DFT results

Task: estimate the r²SCAN result for the 193Ir nuclear gamma resonance (NGR) spectrum of Ti2VIr (P4/mmm).
Answer: Ir quadrupole splitting -3.05 mm/s, electric field gradient Vzz at Ir -19.8 ×10²¹ V/m² and ηQ(Ir) 0.00

Task: estimate the r²SCAN result for ZnVMoO4 (C2/c).
Answer: Néel point 329 K and smallest spin wave velocity 18 km s⁻¹

Task: estimate the r²SCAN result for the 193Ir nuclear gamma resonance (NGR) spectrum of MnCr2IrO8 (Cmmm).
Answer: Ir quadrupole splitting 2.39 mm/s, electric field gradient Vzz at Ir 14.8 ×10²¹ V/m² and ηQ(Ir) 0.52

Q: What does r2SCAN with spin–orbit coupling give for La12Co6In (Im-3)?
A: The local orbital moment on La for spin quantisation along the c axis is -0.005 Bohr magnetons.

Task: estimate the r²SCAN result for the 193Ir nuclear gamma resonance (NGR) spectrum of Ba8IrPt2In (P2/m).
Answer: Ir quadrupole splitting -0.79 mm/s, electric field gradient Vzz at Ir -4.56 ×10²¹ V/m² and ηQ(Ir) 0.87

Task: estimate the r2SCAN with spin–orbit coupling result for Mn2CoNi2PtAl2 (P-4m2).
Answer: local orbital moment on Pt for spin quantisation along the a axis 0.034 Bohr magnetons and local orbital moment on Al for spin quantisation along the a axis -0.002 Bohr magnetons

Q: What does r2SCAN+rVV10 give for KLiRuCl6 (P-31c)?
A: The mean K Bader volume is 21.7 Å³, the mean Li Bader volume is 3.5 Å³, the mean Ru Bader volume is 12.5 Å³ and the mean Cl Bader volume is 31.3 Å³.

Task: estimate the r2SCAN with spin–orbit coupling result for LuMn2Ge2 (I4/mmm).
Answer: orbital moment of Lu with magnetisation in the [0 −0.94 1] direction -0.004 Bohr magnetons, orbital moment of Mn with magnetisation in the [0 −0.94 1] direction 0.012 Bohr magnetons and local orbital moment on Mn for spin quantisation along the a axis 0.014 Bohr magnetons

Q: What does HSE06 give for RbAgRhCl6 (P312)?
A: The maximum magnitude of the atomic-sphere moment μ(Ag) is 0.40 Bohr magnetons.

Q: What does r²SCAN give for Ta6MoFe (I4/mmm)?
A: The θCW is 26 K.

Task: estimate the r2SCAN with spin–orbit coupling result for La2GaN3 (C2/c).
Answer: electrical conductivity per relaxation time σ/τ of the undoped material in its most conductive direction at 900 K 3e-05 ×10¹⁸ per Ω m s, electrical conductivity divided by relaxation time (undoped, second-best conducting axis, 900 K) 2.3e-05 ×10¹⁸ per Ω m s and intrinsic conductivity per relaxation time σ/τ at 900 K along the least conductive axis 1.9e-05 ×10¹⁸ per Ω m s

Task: estimate the r²SCAN result for MnPt2Cu5 (Pbam).
Answer: electric field gradient Vzz at Pt -1.55 ×10²¹ V/m² and ηQ(Pt) 0.16

Q: What does HSE06 give for the gallium-gallium pair (Ga_Zr–Ga_Zr) in monoclinic zirconium dioxide (P2_1/c) (remark: some electrons of Ga_Zr(-3) may be the host's own)?
A: The Eb (> 0 is attractive) for Fermi level at the conduction band minimum is -0.12 eV.

Q: What does r²SCAN give for CoAuSnSe3 (Cmcm)?
A: The magnitude of the Au quadrupole coupling constant is 430 MHz and the highest pure quadrupole resonance frequency of gold is 215 MHz.

Q: What does r²SCAN give for the 193Ir Mössbauer spectrum of TaIrPd (Cmcm)?
A: The Ir quadrupole splitting is 2.26 mm/s, the electric field gradient Vzz at Ir is 12.8 ×10²¹ V/m² and the ηQ(Ir) is 0.98.

Task: estimate the r2SCAN with HSE06 band edges result for a selenium interstitial in Zn3Se2S (Cc) (defect formation energy minimized over growth conditions).
Answer: formation energy (charge +2, Fermi level at VBM) 1.88 eV, formation energy (charge +1, Fermi level at VBM) 2.00 eV, formation energy (charge 0, Fermi level at VBM) 2.54 eV and formation energy (charge -2, Fermi level at VBM) 7.93 eV

Task: estimate the r²SCAN result for Li2CeBiSe4 (P2/m).
Answer: electric field gradient Vzz at Bi 2.21 ×10²¹ V/m², ηQ(Bi) 0.03, magnitude of the Bi quadrupole coupling constant 22.6 MHz and highest pure quadrupole resonance frequency of bismuth 3.76 MHz

Task: estimate the r²SCAN result for the 197Au nuclear gamma resonance (NGR) spectrum of Ba12RhAu6 (R-3).
Answer: Au quadrupole splitting 1.63 mm/s, electric field gradient Vzz at Au 13.7 ×10²¹ V/m² and ηQ(Au) 0.89

Task: estimate the r²SCAN result for CaAgAu2Al2 (P-3m1).
Answer: electric field gradient Vzz at Au 12.1 ×10²¹ V/m², ηQ(Au) 0.00, magnitude of the Au quadrupole coupling constant 160 MHz and highest pure quadrupole resonance frequency of gold 80.2 MHz

Task: estimate the r2SCAN+U+rVV10 result for Tl2Hg2NiCl8 (C2/m).
Answer: VBM-referenced center of mass of the occupied Ni 3d partial DOS -3.45 eV, electron occupation of the 3p subshell per chlorine atom 5.5 and VBM-referenced center of mass of the occupied Cl 3p partial DOS -2.10 eV

Task: estimate the r²SCAN result for the 197Au nuclear gamma resonance (NGR) spectrum of VPd4Au (Pmmm).
Answer: Au quadrupole splitting -0.23 mm/s, electric field gradient Vzz at Au -2.07 ×10²¹ V/m² and ηQ(Au) 0.62

Q: What does r²SCAN give for amorphous Al0.7Y0.3O1.5 on 3C-SiC (remark: a learned potential made the glass; this method failed its lab check)?
A: The density ρ of the insulating film is 3.710 g cm⁻³ and the optical permittivity of the dielectric is 3.046.

Task: estimate the r2SCAN+rVV10 with HSE06 band edges result for antimony substituting for tin in SnGe7Te8 (R3m) (defect formation energy minimized over growth conditions).
Answer: formation energy (charge +1, Fermi level at VBM) 0.26 eV

Task: estimate the r2SCAN with spin–orbit coupling result for NbCrNi6 (Pmm2).
Answer: MAE density 0.072 MJ/m³ and magnetocrystalline anisotropy (MCA) 0.041 meV per magnetic atom